Calculated properties

vdW-DF3-opt2 predicts that Cs₂NaGaAs₂ (Ibam) has a magnetic moment of 0.00 μB/atom.
r2SCAN gives KNa₂BN₂ (I4/mmm) a calculated density of 2.26 g cm⁻³, an energy relative to the most stable decomposition products of -36 meV per atom and a cohesive energy per atom of 3.78 eV/atom.
r²SCAN+D4 predicts that Ge2As2Te (Cc) has an atomic volume of 25.9 Å³/atom.
DD-r²SCANH gives CaCN2 (R-3m) a smallest vertical gap relative to the band gap Eg, both from DD-r2SCANH of 0.79 eV.
r²SCAN, of the electrons alone, at long wavelengths predicts that Sr3CaHfO6 (R-3c) has a refraction index of 1.914 and an optical birefringence of 0.053.
r2SCAN predicts that CoFeO₄ (Cmmm) has a magnetic moment of 0.50 μB/atom.
PBEsol predicts that SrBiI (P4/nmm) has a magnetic moment of 0.00 μB/atom.
PBE gives SrPt₃Sb (P4mm) a calculated density of 12.14 g cm⁻³, an energy relative to the most stable decomposition products of 51 meV per atom, a cohesive energy per atom of 4.81 eV/atom and a total DOS at the Fermi energy of 0.66 per eV per atom.
r²SCAN+rVV10 predicts that Cs₂SrCl₄ (Pbam) has a magnetic moment of 0.00 μB/atom.
r2SCAN predicts that ScTiH₄ (P4/mmm) has a theoretical VBM–CBM gap of 0.00 eV.
LDA gives ScCo₂Si₂ (I4/mmm) an E_form of -0.90 eV/atom.
r2SCAN gives CsLiAu2Cd (I-4m2) a calculated density of 8.05 g cm⁻³, an energy relative to the most stable decomposition products of 83 meV per atom, a cohesive energy per atom of 2.35 eV/atom and a total DOS at the Fermi energy of 0.30 per eV per atom.